First-principles data

According to r²SCAN, RhPtMnTa (I-4m2) has a density of electronic states g(E) within roughly 0.4 eV on either side of the Fermi level of 0.577 states/eV per atom, a G_VRH of 87.23 GPa, a VRH-averaged elastic modulus E of 230.3 GPa, a frequency of the highest optical mode at Γ in the computed cell of 225.3 cm-1, a maximum atom-resolved spin moment of 3.924 μ_B and a ν (Hill average) of 0.320.

According to GAM, PdCuFe₂Te₈ (C2/m) has a density of electronic states g(E) within roughly 0.4 eV on either side of the Fermi level of 0.748 states/eV per atom, a spin polarization around the Fermi energy of -33.97 % and a maximum atom-resolved spin moment of 1.470 μ_B.

At the r²SCAN level, ordered LiSn₁.₅Ge₀.₅Te₃ (C2/m) shows a density of electronic states g(E) within roughly 0.4 eV on either side of the Fermi level of 0.338 states/eV per atom.

At the GGA-PBEsol level, Mo₃Ta₅N₈ (Amm2) shows a density of electronic states g(E) within roughly 0.4 eV on either side of the Fermi level of 0.379 states/eV per atom, a G_VRH of 188.8 GPa, a VRH-averaged elastic modulus E of 483.2 GPa, a ν (Hill average) of 0.280, a polycrystalline longitudinal elastic wave velocity vl of 6.826 km/s and a polycrystalline transverse sound velocity of 3.775 km/s.

At the r²SCAN+SOC level, Mg₄La₃Sr (I4/mmm) shows a density of electronic states g(E) within roughly 0.4 eV on either side of the Fermi level of 1.004 states/eV per atom.

At the TM level, ZrGa12 (Fm-3m) shows a density of electronic states g(E) within roughly 0.4 eV on either side of the Fermi level of 0.410 states/eV per atom.

According to GGA-PBEsol, Ru₁₂La (I4/mmm) has a density of electronic states g(E) within roughly 0.4 eV on either side of the Fermi level of 1.327 states/eV per atom.

At the SG4 level, Sn₂Pd₃Ni₃ (P2₁/m) (+4.5% [001]/[010] shear strain) shows a density of electronic states g(E) within roughly 0.4 eV on either side of the Fermi level of 0.698 states/eV per atom, a total energy per atom referenced to zero strain of 5.819 meV atom⁻¹ and a tangential stress of 2.844 GPa.

According to GGA-PBEsol, NbHf₃O₈ (P-4m2) (biaxially strained by -1.5% in the (001) plane) (remark: doubtful: the average over energy may be far from the value at the Fermi level itself, and can even change the other way) has a density of electronic states g(E) within roughly 0.4 eV on either side of the Fermi level of 0.307 states/eV per atom.

According to r²SCAN, SnSi₄C (P3m1) has a density of electronic states g(E) within roughly 0.4 eV on either side of the Fermi level of 0.192 states/eV per atom.

At the r²SCAN level, PbTi₅Si₂ (I4/mcm) shows a density of electronic states g(E) within roughly 0.4 eV on either side of the Fermi level of 1.096 states/eV per atom.

At the vdW-DF-cx level, Ta₄Zr₃C₇ (R3m) (-4.5% biaxial (0001) strain at constant perpendicular cell length) shows a density of electronic states g(E) within roughly 0.4 eV on either side of the Fermi level of 0.258 states/eV per atom.

At the GGA-PBEsol level, Sn₃CoPd₁₂ (P4/mmm) shows a density of electronic states g(E) within roughly 0.4 eV on either side of the Fermi level of 0.744 states/eV per atom, a spin polarization around the Fermi energy of -26.39 % and a maximum atom-resolved spin moment of 2.138 μ_B.

At the r²SCAN level, MnBa₃Sb₂O₆ (P-3m1) shows a density of electronic states g(E) within roughly 0.4 eV on either side of the Fermi level of 0.187 states/eV per atom, a spin polarization around the Fermi energy of 22.16 % and a maximum atom-resolved spin moment of 4.383 μ_B.

According to r²SCAN+rVV10, AlTi₂Ru₆Nb₃ (Immm) (remark: doubtful: the average over energy may be far from the value at the Fermi level itself, and can even change the other way) has a density of electronic states g(E) within roughly 0.4 eV on either side of the Fermi level of 0.772 states/eV per atom.

At the GGA-PBEsol level, VNbF₆ (I4/mmm) (biaxially strained by +2% in the (110) plane) shows a density of electronic states g(E) within roughly 0.4 eV on either side of the Fermi level of 0.532 states/eV per atom, a maximum atom-resolved spin moment of 2.289 μ_B, a total energy per atom referenced to zero strain of 9.262 meV atom⁻¹ and an avg. in-plane stress (+ = tension) of 4.664 GPa.

According to vdW-DF2, Al₄Pt₃CoNb₄ (Pm) (ε_[010] = -2.4%, uniaxial) has a density of electronic states g(E) within roughly 0.4 eV on either side of the Fermi level of 0.620 states/eV per atom.

According to HSE, Bi₂Ti₃Sb (Cmcm) has a density of electronic states g(E) within roughly 0.4 eV on either side of the Fermi level of 0.505 states/eV per atom.

At the r²SCAN+rVV10 level, Fe2Ga2O5 (P-3m1) (no spin) shows a density of electronic states g(E) within roughly 0.4 eV on either side of the Fermi level of 0.910 states/eV per atom and a total energy with respect to the ferromagnetically initialised solution of 1314 meV per Fe atom.

According to LDA, Al₃Ru₆Y₂B (P-6m2) has a density of electronic states g(E) within roughly 0.4 eV on either side of the Fermi level of 1.055 states/eV per atom.

According to v2-sregTM, Ca4Au2S (P21/m) has a density of electronic states g(E) within roughly 0.4 eV on either side of the Fermi level of 0.532 states/eV per atom.

At the r²SCAN level, Tl₃Fe (P4₂/mnm) shows a density of electronic states g(E) within roughly 0.4 eV on either side of the Fermi level of 0.534 states/eV per atom, a spin polarization around the Fermi energy of -15.93 % and a maximum atom-resolved spin moment of 2.889 μ_B.

At the r²SCAN level, Pd₄SrO₈ (R-3m) (biaxially strained by -1.5% in the (0001) plane) (remark: doubtful: the average over energy may be far from the value at the Fermi level itself, and can even change the other way) shows a density of electronic states g(E) within roughly 0.4 eV on either side of the Fermi level of 0.813 states/eV per atom.

At the r²SCAN level, Ni₄Zr₃Ge₄ (Immm) shows a density of electronic states g(E) within roughly 0.4 eV on either side of the Fermi level of 0.404 states/eV per atom.